DFT results

r²SCAN+U+rVV10 gives monoclinic Sn2MnBr6 (C2/m, no. 12) an electron effective mass along the b axis of 0.34 m0, a me* at 6° from the ab-plane normal of 0.95 m0 and an effective mass mn* for electrons 6° away from the a axis of 1.5 m0.
r²SCAN+U predicts that monoclinic UCsCl4 (C2/c, no. 15) has a me* along c of 0.12 m0.
r²SCAN+rVV10 predicts that CsPrSiTe4 (P21/m) has an electron effective mass along the b axis of 0.32 m0, an effective mass mn* for electrons 5° away from the a axis of 0.61 m0 and a me* at 5° from the ab-plane normal of 3.9 m0.
r²SCAN+U gives LiNbO3-type ScFeO3 a me* in the ab plane of 10 m0 and a me* along c of 10 m0.
r2SCAN gives jarandolite (CaB3O7H3) an electron effective mass at 9° from [101] of 0.53 m0, an electron effective mass along the b axis of 0.61 m0 and an electron effective mass at 17° from [10−1] of 0.77 m0.
r²SCAN+rVV10 gives defect chalcopyrite CdAl2Te4 (I-4) a me* in the ab plane of 0.23 m0 and a me* along c of 0.58 m0.
r2SCAN predicts that tetragonal HfGaSbO6 (P4_2nm, no. 102) has a me* in the ab plane of 0.39 m0 and a me* along c of 0.35 m0.
r2SCAN predicts that orthorhombic GaCu2SbS4 (Pmn2_1, no. 31) has an a-axis electron effective mass of 0.39 m0, a me* along c of 0.45 m0 and an electron effective mass along the b axis of 2.2 m0.
r²SCAN+rVV10 gives tetragonal CdTlBr2Cl (P4/mmm, no. 123) a me* in the ab plane of 0.22 m0 and a me* along c of 0.26 m0.
r²SCAN+rVV10 predicts that monoclinic C13H13NO2S (P2_1, no. 4) has an a-axis electron effective mass of 2.6 m0, an electron effective mass along the b axis of 8.5 m0 and an out-of-plane (⊥ ab) electron effective mass m* of 44 m0.
r²SCAN+rVV10 predicts that monoclinic ZnBa2SbP (P2_1/m, no. 11) has an electron effective mass along the b axis of 0.45 m0, an effective mass of electrons at an angle of 19° to the normal of the (100) plane of 0.52 m0 and an electron effective mass me* at 19° from c of 0.96 m0.
r²SCAN+rVV10 predicts that rhombohedral SnRb6Cl8 (R-3, no. 148) has a me* in the ab plane of 2.4 m0 and a me* along c of 4.0 m0.
r2SCAN gives orthorhombic VCu3O6 (Cmc2_1, no. 36) a me* along c of 1.4 m0 and an a-axis electron effective mass of 7.2 m0.
r²SCAN+U gives tetragonal U2RbO5F (P4/mmm, no. 123) a me* in the ab plane of 4.1 m0 and a me* along c of 2.1 m0.
r²SCAN+U predicts that monoclinic Na3MnSiO7C (P2_1/m, no. 11) has an electron effective mass along the b axis of 0.57 m0 and a me* along c of 13 m0.
r2SCAN predicts that monoclinic U2Tl2O7 (C2/m, no. 12) has an a-axis electron effective mass of 2.4 m0 and an electron effective mass along the b axis of 2.9 m0.
r²SCAN+rVV10 predicts that CrSeS (P-3m1) has a me* in the ab plane of 1.5 m0 and a me* along c of 8.6 m0.
r²SCAN+rVV10 gives triclinic C9H12N4O4S (P-1, no. 2) a me* at 16° from b of 2.8 m0 and an effective mass mn* for electrons 8° away from the a axis of 13 m0.
r²SCAN+U predicts that monoclinic VP3O9 (Cc, no. 9) has a me* along c of 11 m0 and an electron effective mass along the b axis of 30 m0.
r²SCAN+rVV10 gives monoclinic AcTbNa2Se4 (P2/m, no. 10) an electron effective mass me* at 6° from c of 0.43 m0, an electron effective mass along the b axis of 0.52 m0 and an effective mass of electrons at an angle of 6° to the normal of the (100) plane of 0.80 m0.
r²SCAN+rVV10 predicts that orthorhombic CdNaSb (Pnma, no. 62) has an electron effective mass along the b axis of 0.097 m0, a me* along c of 0.11 m0 and an a-axis electron effective mass of 2.9 m0.
r2SCAN predicts that trigonal Bi2O3 (P-3m1, no. 164) has a me* in the ab plane of 0.35 m0 and a me* along c of 0.25 m0.
r2SCAN gives triclinic GaPdF6 (P-1, no. 2) an electron effective mass me* at 3° from c of 18 m0 and an electron effective mass at 17° from [110] of 31 m0.
r2SCAN predicts that Li2NpO4 (Imma) has an electron effective mass along the b axis of 2.0 m0 and an a-axis electron effective mass of 25 m0.
r²SCAN+rVV10 predicts that monoclinic C13H9Cu2IN4 (P2_1/m, no. 11) has an effective mass of electrons at an angle of 20° to the normal of the (100) plane of 1.4 m0, an electron effective mass along the b axis of 2.1 m0 and an electron effective mass at 16° from [101] of 2.8 m0.
r²SCAN+U gives tetragonal CoBa2Si2O7 a me* in the ab plane of 4.6 m0 and a me* along c of 5.3 m0.
r²SCAN+rVV10 predicts that monoclinic K5FrCl6 (C2/m, no. 12) has a me* at 11° from the ab-plane normal of 0.43 m0 and an effective electron mass m*e (⊥ to that direction) of 0.44 m0.
r2SCAN gives maricite-type VMgAgO4 an electron effective mass along the b axis of 1.8 m0, an a-axis electron effective mass of 3.1 m0 and a me* along c of 5.5 m0.
r²SCAN+rVV10 predicts that monoclinic C23H19N3S2 (C2, no. 5) has a me* along c of 2.1 m0, an electron effective mass along the b axis of 2.4 m0 and an electron effective mass m* parallel to the reciprocal axis a* of 38 m0.
r²SCAN+rVV10 predicts that rhombohedral PmSI (R-3m, no. 166) has a me* in the ab plane of 0.98 m0 and a me* along c of 10 m0.
r²SCAN+rVV10 predicts that C15H16N2O5 (P21) has an electron effective mass along the b axis of 32 m0.
r²SCAN+rVV10 gives Rb2IF (P4/nmm) a me* in the ab plane of 0.37 m0 and a me* along c of 0.48 m0.